RPBE ΔSCF on r2SCAN+rVV10 geometries run on Ru(0001), with a quarter layer of O in hcp hollows (2×2), C atom (bonded to 3 H and Hf) of intact adsorbed Hf(MeCp)2Me(OMe), coverage 0.57 per nm² (remark: not checked against measurements; at best metastable, as a reacted form is lower) finished: core-level C 1s binding-energy shift (relative to C bonded to 3 H and Hf in gaseous Hf(MeCp)2Me(OMe), after adding the adsorbate-free surface's work function) = -0.51 eV
RPBE//rev-vdW-DF2 run on the reaction MoF* → Mo* + F* on Si-terminated Mo3Si(110) precovered with 14.8 Si per nm², 1.35 nm² cell (remark: the surface itself rearranges; the layer has a lower arrangement that the search missed; the barrier may be too high, as the path starts above the reactants' lowest state; the saddle has no imaginary mode on a rigid slab; a lower path, on which other bonds change too, may exist) finished: activation barrier relative to the adsorbed reactant = 1.01 eV
ωB97M-V/SMD//B3LYP-D4 run on cleavage of the Si–O bond by H3PO4 in water for the Si(OH)2F-OSi(OH)3 cluster model of SiO2, 1 M etchant, 6 more waters treated explicitly, associative channel (remark: this method missed its lab check) finished: activation free energy at 25 °C (largest rise from the reactants or any earlier minimum) = 57.4 kJ/mol, log10 of the Eyring rate constant per bond (s⁻¹) at 25 °C and 1 M etchant = 2.7, Eyring log(k2/M⁻¹ s⁻¹) per bond at 25 °C and infinite dilution = 2.7
r2SCAN with half a core hole run on amorphous In-Ga-Zn-O (In:Ga:Zn = 5:1:6), O atom (neighbours Zn at 2.01 Å (which has 5 O), Zn at 2.02 Å (4 O), Zn at 2.12 Å (4 O), In at 2.21 Å (5 O)), pristine, quenched model 7, 1 eV broadening, energies calibrated against the measured ZnO peak (remark: such values missed their lab check; a learned potential made the glass) finished: O K-edge XANES onset energy at σ = 0.25 Mb = 531.21 eV, centre of gravity of the oxygen K-edge X-ray absorption spectrum over 528–548 eV = 538.44 eV, position of the 1st of 2 absorption peaks at the O K edge = 533.7 eV, energy of the 2nd of 2 maxima in the oxygen K-edge X-ray absorption spectrum = 537.8 eV
RPBE + harmonic transition-state theory on rescaled rev-vdW-DF2 geometries and vibrations run on hydrogen in-diffusion at the ferromagnetic cobalt(0001) surface, depth window 0–2.15 Å → 2.15–4.3 Å for the most weakly bound of 10.5 H nm⁻² (5/cell), between the most stable sites of each window, other adatoms on the surface, no tunneling (remark: not checked against measurements) finished: log10 k (k in s⁻¹) at 200 °C = 6.5, log10 k (k in s⁻¹) at 300 °C = 7.7, log10 k (k in s⁻¹) at 400 °C = 8.5
optB86b-vdW run on a bilayer of GaSe-type GaInS2 (S-In-Ga-S from the bottom) on GaSe in AbbA BaaB stacking, sites lettered from the bottom, anions in capitals, strained to a common lattice (remark: not checked against measurements) finished: valence band edge Ev relative to the vacuum above the top surface = -5.627 eV, CBM vs. vacuum (top surface) = -4.506 eV
harmonic transition-state theory on rev-vdW-DF2 run on the reaction Co(tmeda)Cl2* → Co(tmeda)Cl* + Cl* on Co/Si-terminated CoSi2(110), tmeda: tetramethylethylenediamine (remark: this method missed its lab check on barriers) finished: log10 k_fwd (s⁻¹) at 200 °C = 12.1, log10 k_fwd (s⁻¹) at 300 °C = 12.3, log10 k_fwd (s⁻¹) at 400 °C = 12.4, log10(k_rev/s⁻¹) at 300 °C, per site at unit coverages = 6.6, log10 of the probability of reaction per surface impingement from the gas at 300 °C = 0.0
r2SCAN+rVV10 run on monoclinic HfO2(001) with 7.6 bridging OH nm⁻², etch step *Hf + *OH + HF(g) + NH3(g) → *Hf-F + H2O(g) + NH3(g) (HF turning OH into H2O, with NH3 as the proton's relay), 1.06 nm² supercell finished: new Hf–F bond length in the product = 1.95 angstrom
r2SCAN+rVV10 run on clean Si(001)-2×1, band of the antisymmetric Si-H stretch of SiH2 bonded to two Ge (one mode per cell) at the reacting site after the step SiH2(g) → SiH2* (at the two atoms of one dimer (bare Ge and bare Ge)), 2.4 nm² cell (remark: not checked against measurements; the product may have lower forms) finished: IR intensity per cell from the dynamic dipole normal to the surface = 0.0 km/mol
PBEsol run on Ca4Ti3O10 in the Ruddlesden-Popper structure, P21/c film in (001) orientation, strained 0% along both in-plane directions (remark: not checked against measurements; the Ruddlesden-Popper cell can't hold tilts that may lower it) finished: theoretical electronic band gap = 2.46 eV
LAK ΔSCF on r2SCAN geometries run on amorphous InGaO_x (In/Ga = 1/2), In atom (with a share of the trapped electrons; neighbours O at 2.12, 2.19 and 2.28 Å; H at 2.18 Å; nearest metal In at 2.87 Å; 2.06 Å from the defect) at an O vacancy holding one H (charge -1; as H on metal; the missing O was bonded to 1 In and 2 Ga; nearest metals Ga at 1.8 Å, In at 2.1 Å, Ga at 2.4 Å, In at 3.0 Å and Ga at 3.6 Å) (remark: not checked against measurements; a learned potential made the glass; it may ionize in a larger cell; metals trap two of the electrons, and in HSE06 such forms are almost never as stable as charge +1; without the cell's charged background, about 0.2 eV higher per unit of positive charge) finished: In 3d core-level binding energy shift relative to the In average in the defect-free film = -0.69 eV
RPBE//rev-vdW-DF2 run on the reaction Al(N(CH3)2)3* → Al(N(CH3)2)2* + N(CH3)2* on Al-terminated θ-CuAl2(001) precovered with 15.9 Al per nm², 1.83 nm² cell (remark: an adsorbed state may be short-lived; the surface itself rearranges) finished: activation barrier relative to the adsorbed reactant = 0.42 eV